With SevenNet-0 (machine-learned potential), we obtain for intermetallic La2AgCu in No. 31 (remark: doubtful: it relaxed to a cell whose proportions differ from the given one's by over 8%) a wavenumber of the lowest-lying optical phonon at the Brillouin zone centre (negative if imaginary) of 40.14 cm-1.